First-principles data

* Ge in Fd$\bar{3}$m, in shear on (110) along [001], other stresses relaxed: HSE06 on r²SCAN geometries (remark: on a coarse k-mesh that may miss the band edges) band gap at the r2SCAN maximum stress 0.00 eV
* SiC in P63mc, 4H polytype, in tension along [0001], other stresses relaxed: HSE06 on r²SCAN geometries (remark: on a coarse k-mesh that may miss the band edges) band gap at the r2SCAN maximum stress 2.57 eV
* InP in F$\bar{4}$3m, ordered alloy with gallium at a site fraction x = 1/4 on the indium sublattice, neutral In3GaP4 cell of symmetry P-43m, in shear on (111) along [11-2], other stresses relaxed: r2SCAN (remark: on a k-mesh that may miss the band edges) calculated energy gap between the highest occupied and lowest unoccupied states at 0% shear strain (vanishing if the guest species supplies carriers) 1.20 eV, calculated energy gap between the highest occupied and lowest unoccupied states at 1.4% shear strain (vanishing if the guest species supplies carriers) 1.16 eV, calculated energy gap between the highest occupied and lowest unoccupied states at 3.5% shear strain (vanishing if the guest species supplies carriers) 1.11 eV, calculated energy gap between the highest occupied and lowest unoccupied states at 7% shear strain (vanishing if the guest species supplies carriers) 1.01 eV, calculated energy gap between the highest occupied and lowest unoccupied states at 10.5% shear strain (vanishing if the guest species supplies carriers) 0.92 eV, calculated energy gap between the highest occupied and lowest unoccupied states at 14% shear strain (vanishing if the guest species supplies carriers) 0.83 eV
* AlN in P6$_{3}$mc, ordered alloy with yttrium at a site fraction x = 1/6 on the aluminum sublattice, wurtzite structure, neutral Al5YN6 cell of symmetry P31m, in shear on (10-10) along [-12-10], other stresses relaxed: HSE06 on r²SCAN geometries (remark: on a coarse k-mesh that may miss the band edges) bandgap between the highest occupied and lowest unoccupied states at the maximum of the r2SCAN stress–strain curve (zero if the guest species contributes free carriers) 4.04 eV
* Σ99 (771)[1-10] symmetric tilt grain boundary in diamond-cubic Si: HSE06 (remark: from thin grains and few k-points, so it can be tenths of an eV off; a lower structure may exist; may depend on the cell's size) calculated Eg 1.01 eV, position of the highest occupied level relative to the bulk valence band edge 0.03 eV, lowest unoccupied level with respect to the bulk conduction band bottom -0.10 eV
* MgF2 in P42/mnm, cleavage on the (100) plane, rutile-type structure, cut between atomic planes 0.49 Å apart, with F outermost on both sides: r2SCAN (remark: on a k-mesh that may miss the band edges) calculated bandgap at a rigid opening displacement of 1.05 Å 7.17 eV, calculated bandgap at a rigid opening displacement of 1.4 Å 6.94 eV, calculated bandgap at a rigid opening displacement of 1.9 Å 6.72 eV, calculated bandgap at a rigid opening displacement of 2.6 Å 6.65 eV, calculated bandgap at a rigid opening displacement of 3.6 Å 6.74 eV
* ($\bar{3}$11) twin interface in beta-Ga$_{2}$O$_{3}$: HSE06 (remark: from thin grains and few k-points, so it can be tenths of an eV off; the two grains' band edges are offset, which narrows the gap) calculated Eg 3.74 eV, position of the highest occupied level relative to the bulk valence band edge 0.29 eV, lowest unoccupied level with respect to the bulk conduction band bottom -0.06 eV
* HfO2 in P21/c, baddeleyite structure, axes a < b < c, β = 100°, in shear on (101) along [010], other stresses relaxed: r2SCAN (remark: on a coarse k-mesh that may miss the band edges) band gap at the r2SCAN maximum stress 5.05 eV